Simulation summary

At the PBEsol level, YB₆ (yttrium hexaboride) in Pm-3m shows a lowest optical-branch frequency at the BZ center (negative for an imaginary mode) of 106.3 cm⁻¹. At the r²SCAN+D3(BJ) level, Mo3S3Se2Te in P3m1 shows a lowest optical-branch frequency at the BZ center (negative for an imaginary mode) of 21.19 cm⁻¹. According to r2SCAN, YbNi₂Si₂ in I4/mmm (biaxially strained by -1.5% in the (100) plane) has a lowest optical-branch frequency at the BZ center (negative for an imaginary mode) of 134.7 cm⁻¹. According to PBEsol, KNaZn2As2 in P-3m1 has a lowest optical-branch frequency at the BZ center (negative for an imaginary mode) of 50.10 cm⁻¹.